According to r²SCAN, the rhenium-phosphorus pair (Re_Mo–P_S) in 2H-MoS2 (2H polytype, experimental lattice constants, charge state 0) (remark: such values missed their lab check, which had only other elements) has an initial-state Mo 3d core-level shift (CLS) in binding energy vs. pristine bulk, mean over 2 atoms 4.1 Å from the defect centre of 0.10 eV.